First-principles data

| Formula | Symmetry | Functional | Quadrupole coupling size (Be) [MHz] | Highest NQR line (Be) [MHz] | Field gradient Vzz (Sn) [×10²¹ V/m²] | Field gradient's asymmetry (Sn) | Field gradient Vzz (Te) [×10²¹ V/m²] | Field gradient's asymmetry (Te) |
|---|---|---|---|---|---|---|---|---|
| Rb2BeSnTe4 | Fddd | r2SCAN+rVV10 | 0.097 | 0.053 | -0.68 | 0.63 | 41.9 | 0.64 |